Ag1 Cl2 Li1 in P-4m2, No. 115 by PET-MAD-S 1.6 (machine-learned potential) => compression modulus 30 GPa
LaRhSi in P4/nmm by HSE (remark: doubtful: it relaxed to a cell whose proportions differ from the given one's by over 8%) => compression modulus 61 GPa
Al2 In1 N1 P2 in Imm2, No. 44 by GGA-PBEsol => compression modulus 100 GPa
Cu1 Mg2 Zr1 in P4/mmm, No. 123 by SevenNet-0 (machine-learned potential) (remark: doubtful: it relaxed to a cell whose proportions differ from the given one's by over 8%) => compression modulus 67 GPa
As1 Te2 Tl1 in R3m, No. 160 by GGA-PBEsol => compression modulus 39 GPa
Cd1 Pb3 Te4 in C2/m, No. 12 by PET-OMAD-S (machine-learned potential) => compression modulus 43 GPa
TeO3 in R-3c, at 4 GPa by PET-OMAD-S (machine-learned potential) => compression modulus 112 GPa
Bi1 Ca1 Sn2 in P4/mmm, No. 123 by MACE-MPA-0 (machine-learned potential) => compression modulus 39 GPa
Mo1 Nb2 Ti1 in Fm-3m, No. 225 by r²SCAN => compression modulus 181 GPa
K2 Nb1 O6 Sb1 in Fm-3m, No. 225 by PET-OMAD-S (machine-learned potential) => compression modulus 166 GPa
Ba1 K2 O8 W2 in R-3m, No. 166 by HISS => compression modulus 36 GPa
Ag1 Li2 Pd3 Sc6 in Immm, No. 71 by SevenNet-0 (machine-learned potential) => compression modulus 71 GPa